Q: What does r2SCAN+rVV10 with HSE06 band edges give for GaAs(100) (F-43m)/CaS(100) (Fm-3m)?
A: The valence band discontinuity ΔEv (positive if higher in the film) is 1.98 eV and the conduction band discontinuity ΔEc (positive if higher in the film) is -0.114 eV.

Q: What does r2SCAN+rVV10 with HSE06 band edges give for RuSi(100) (P213)/HgF2(111) (Fm-3m)?
A: The valence band discontinuity ΔEv (positive if higher in the film) is 2.21 eV and the conduction band discontinuity ΔEc (positive if higher in the film) is 0.418 eV.

Task: estimate the r2SCAN+rVV10 with HSE06 band edges result for BaH2(011) (Pnma)/TiO2(110) (P42/mnm).
Answer: valence band discontinuity ΔEv (positive if higher in the film) 1.31 eV and conduction band discontinuity ΔEc (positive if higher in the film) 1.82 eV

Q: What does r2SCAN+rVV10 with HSE06 band edges give for Li3P(0001) (P63/mmc)/MoTe2(0001) (P63/mmc)?
A: The valence band discontinuity ΔEv (positive if higher in the film) is 0.733 eV and the conduction band discontinuity ΔEc (positive if higher in the film) is 0.809 eV.

Task: estimate the r2SCAN+rVV10 with HSE06 band edges result for MoS2(0001) (P63/mmc)/CaSe(100) (Fm-3m).
Answer: valence band discontinuity ΔEv (positive if higher in the film) -0.475 eV and conduction band discontinuity ΔEc (positive if higher in the film) -1.88 eV

Task: estimate the r2SCAN+rVV10 with HSE06 band edges result for NdAlO3(10-11) (R-3c)/BeO(10-10) (P63mc) (remark: 4f levels left out).
Answer: valence band discontinuity ΔEv (positive if higher in the film) -0.324 eV and conduction band discontinuity ΔEc (positive if higher in the film) -4.24 eV

Q: What does r2SCAN+rVV10 with HSE06 band edges give for SrCO3(001) (Pnma)/MgNb2O6(100) (Pbcn)?
A: The valence band discontinuity ΔEv (positive if higher in the film) is -0.0325 eV and the conduction band discontinuity ΔEc (positive if higher in the film) is 1.19 eV.

Q: What does r2SCAN+rVV10 with HSE06 band edges give for ZnGeP2(100) (I-42d)/BeSe(110) (F-43m)?
A: The valence band discontinuity ΔEv (positive if higher in the film) is 0.672 eV and the conduction band discontinuity ΔEc (positive if higher in the film) is -0.796 eV.